Q: What does r²SCAN give for CuSiAsTe (space group Pmn2₁, no. 31)?
A: The total magnetic moment per atom is 0.00 Bohr magnetons per atom.